NbMo3C2N2 (space group P3m1), +0.8% uniaxial strain along [11-20]
functional: PBEsol
density of states within about 0.2 eV of the Fermi level: 0.339 states/eV per atom
energy relative to the unstrained cell: 1.061 meV/atom
uniaxial stress, positive in tension: 4.243 GPa